Simulation summary

HSEsol predicts that the (11-20) surface of PtPd3 (space group P-6m2) (6.8 Å film) has a density of states within about 0.2 eV of the Fermi level of 1.109 states/eV per atom.